Simulation summary

Ta2O5 (No. 65), -2.4% uniaxial strain parallel to [001] by PBE -> longest distance from O to its first shell of neighbours 2.241 Å, mean transverse strain 0.189 %
ordered La4N2Te1.5Se1.5 (No. 6) by MACE-MPA-0 (machine-learned potential) -> energy of formation -1.77 eV per atom
α-Zr (No. 194), (0001) plane strained biaxially by -3.6% by PBEsol -> lattice constant a 3.070 Å, lattice constant c 5.305 Å, density 6.995 g/cm³, mean distance to the nearest neighbour 3.070 Å, shortest distance from Zr to its first shell of neighbours 3.070 Å, longest distance from Zr to its first shell of neighbours 3.190 Å [measured: unstrained Zr (hexagonal, P63/mmc): density = 6.51 g/cm³ (298 K); unstrained Zr (α, P63/mmc): a = 3.232, c = 5.148 Å]
ordered W0.5Mo0.5N (No. 12), uniaxially strained by +1% along [010], zero transverse strain by PBE (remark: doubtful: the average over energy may be far from the value at the Fermi level itself, and can even change the other way) -> density of states within about 0.4 eV of the Fermi level 0.463 states/eV per atom
PbLi2O2 (No. 19) by PBE+D3(BJ) -> theoretical band gap 1.87 eV
TaNbN2 (Pmm2) by PBEsol -> energy of formation -1.37 eV per atom
HgZnS2 (P63mc) by WC -> volume 22.3 Å³ per atom
ZrMg2O4 (No. 74) by LDA -> theoretical smallest direct gap 3.868 eV
TaBiTe4 (No. 187) by PBE+D3(BJ) -> energy of formation -0.10 eV per atom
AlB3As4 (No. 215) by PBEsol -> mean electron mass 0.24 electron masses
CuCs3F5 (No. 127), +3% uniaxial strain parallel to [110] by PBEsol+U -> net moment 0.00 μB per atom
Be2Cd3S5 (No. 160) by PBE+SOC -> hole mass (harmonic mean over directions) 0.516 m_e